formula	symmetry	system	method	remark	thermoelectric power (TEP) at 300 K with doping of 1e+18 per cubic centimetre [μV/K]	thermoelectric power (TEP) at 300 K with doping of 1e+19 per cubic centimetre [μV/K]	thermoelectric power (TEP) at 300 K with doping of 1e+20 per cubic centimetre [μV/K]	thermoelectric power (TEP) at 300 K with doping of 1e+21 per cubic centimetre [μV/K]
Ba2Cu2HfS5	C2/m	holes	r2SCAN + spin-orbit coupling	The undoped crystal's own electrons and holes change the coefficient by 10 μV/K or more up to 10¹⁹ per cm³ at 600 K and up to 10²⁰ at 900 K, and the second set's often at heavier doping and lower temperature too. Those values, of which some even have their sign reversed, hang on the gap, and on giving electrons and holes the same relaxation time. r2SCAN usually makes a gap too narrow. HSE06 gives these bands a gap of 1.07 eV	472	278	116	61